Computed values

Task: estimate the HISS result for interstitial C near the interface of SiO2 on 4H-SiC(11-20) (2.2 Å into the amorphous SiO2 from interface 1, bonded to 1 O + 1 Si at charge +2, bonded to 1 O + 2 Si at charge -2) (remark: one site in one model; includes a wider rearrangement of the stack; the same calculation in HSE06 missed its lab check).
Answer: (+1/0) charge transition level above the VBM of 4H-SiC 0.55 eV